First-principles data

a-HfO2 with an OH site density of 6.7 sites/nm², reaction OH* + triazole → C2H2N3* + H2O (triazole = 1,2,4-triazole), A = 1.19 nm², P = 10 Pa by transition-state theory on optB88-vdW//r²SCAN+rVV10 (remark: r2SCAN+rVV10 missed its lab check on sticking probabilities; a lower path may exist; one patch of a glass that a learned potential made) -> Arrhenius activation energy at 250 °C, relative to the adsorbed state 0.62 eV, log10 of the forward rate constant from the adsorbed state (s⁻¹) at 250 °C 6.8, log10 of the reactive sticking coefficient at 250 °C -0.1